DFT results

We ran r2SCAN+rVV10 on β-VAgO3 in #8 and found that its ρ is 5.62 g/cm^3, its formation energy ΔEcp relative to the most competing phases is -14 meV/atom and its E_coh per atom is 5.20 eV per atom. Experimentally, VAgO3 (orthorhombic) has a density of 5200 kg/m³. We ran r2SCAN on ZnCu4Pt3 in #47 and found that its ρ is 14.25 g/cm^3, its formation energy ΔEcp relative to the most competing phases is 21 meV/atom, its E_coh per atom is 4.51 eV per atom and its density of states at the Fermi level is 0.38 per eV per atom. When FeB2O4 in #2 is calculated with r2SCAN+U, the ρ is 4.14 g/cm^3 and the formation energy ΔEcp relative to the most competing phases is 17 meV/atom. When ZnLuKTe3 in #63 is calculated with r2SCAN, the ρ is 5.61 g/cm^3, the formation energy ΔEcp relative to the most competing phases is 13 meV/atom and the E_coh per atom is 3.47 eV per atom. When LuIr7 in Fm-3m is calculated with r2SCAN, the ρ is 21.15 g/cm^3, the formation energy ΔEcp relative to the most competing phases is 38 meV/atom, the E_coh per atom is 7.07 eV per atom and the density of states at the Fermi level is 0.65 per eV per atom. We ran r2SCAN+rVV10 on Sc5SbTe5 in C2/m and found that its ρ is 5.50 g/cm^3, its formation energy ΔEcp relative to the most competing phases is 25 meV/atom, its E_coh per atom is 4.68 eV per atom and its density of states at the Fermi level is 0.41 per eV per atom. When α-ZrSi in Pnma is calculated with r2SCAN, the ρ is 5.61 g/cm^3, the formation energy ΔEcp relative to the most competing phases is -102 meV/atom, the E_coh per atom is 6.16 eV per atom and the density of states at the Fermi level is 0.22 per eV per atom. In the lab, it shows a density of 5.66 g/cm³ (FeB type). We ran r2SCAN+U on Mn5OF11 in #1 and found that its ρ is 3.65 g/cm^3 and its formation energy ΔEcp relative to the most competing phases is 63 meV/atom.